Computed values

Ag8Bi7Cl40K8Sc [P-1], (2-13) face by DFT (r2SCAN) => surface energy γ 0.18 J/m²
AlCdSbTe [Pca21], (010) face by r2SCAN+rVV10 => surface energy γ 0.32 J/m²